Simulation summary

Formula	System	Functional	Remark	Isotropic component of the germanium-73 hyperfine tensor [MHz]	Anisotropic ⁷³Ge hyperfine coupling constant b (A∥ = a + 2b) [MHz]
germanium	Ru substitutional (Ru_Ge), at the measured lattice, charge -1, spin 1/2, about C3v symmetry, nucleus: Ge with 4 Ge at 2.44 to 2.45 Å, 7.94 Å from the atom with the most spin, mean of 3 alike	DD-PBE0 on HSE06 geometries	sensitive to the k-mesh; rough, as it's sensitive to the k-mesh; the isotropic part lacks core polarization	-14.9	-0.34
rutile germanium(IV) oxide	complex of a substitutional Si impurity at the Ge site and a Ge-site vacancy (Si_Ge–V_Ge), charge -3, spin 1/2, about C1 symmetry, nucleus: Ge with 6 O at 1.86 to 1.91 Å, 4.37 Å from the atom with the most spin	HSE06	the isotropic part lacks core polarization	0.72	-0.03
zinc blende Si0.5Ge0.5	interstitial Zn atom (Zn_i), an ordered alloy, charge +1, spin 1/2, about Td symmetry, nucleus: Ge with 4 Si at 2.40 to 2.47 Å and 1 Zn at 2.83 Å, 2.83 Å from the atom with the most spin, mean of 6 alike	HSE06	the isotropic part lacks core polarization	-13.1	-0.32